Simulation summary

| Crystal | System | Method | Remark | Result |
|---|---|---|---|---|
| substrate-free HfO2 film 4 cation layers thick, cut parallel to the (001) plane of the antipolar Pbca crystal | indexed with a = 10.0 Å, b = 5.2 Å, c = 5.0 Å, no adsorbates | LDA on r2SCAN+rVV10 geometries | not checked against measurements; it may have no barrier to the lower form; only metastable | E_surf (mean of both faces) 2.02 J/m²; ΔE_tot w.r.t. the bulk P21/c phase 849.2 meV per cation; abs. face-to-face vacuum-level offset 0.00 eV |
| free-standing (001) slab of tetragonal (P42/nmc) Hf0.5Zr0.5O2 with 6 cation layers | top and bottom each with 1 NH instead of O per 26 Å² cell, alternating atomic layers of Hf and Zr, (hkl) in the 3.6 × 3.6 × 5.2 Å setting | HSE06 on r2SCAN+rVV10 geometries | not checked against measurements; it may have no barrier to the lower form; only metastable | E_surf (mean of both faces, relative to the crystal and free NH3 and H2O at 0 K) 1.92 J/m²; energy with respect to the bulk monoclinic (P21/c) phase and isolated NH3 and H2O molecules at 0 K 637.1 meV per cation |
| freestanding ZrO2 membrane with (011) faces and 12 cation layers, derived from the centrosymmetric Pbcn polymorph | indexed with a = 5.0 Å, b = 5.6 Å, c = 5.2 Å, no adsorbates | one-shot HSE06 on r2SCAN+rVV10 orbitals and geometries | not checked against measurements; the Pbcn crystal isn't quite a minimum; it may have no barrier to the lower form; only metastable | E_surf (mean of both faces) 1.57 J/m² |
| a free-standing (110) film of 4 cation layers cut from α-PbO2-type (Pbcn) TiO2 | indexed on a 4.5 × 5.5 × 4.9 Å cell, with 3 H2O taken up on each face per 35 Å² cell | r2SCAN on r2SCAN+rVV10 geometries | the same calculation in r2SCAN+rVV10 missed its lab check | E_surf (mean of both faces, relative to the crystal and free H2O at 0 K) -0.37 J/m²; total-energy change on adsorption per H2O added to the pristine slab (negative if stabilizing) -1.118 eV |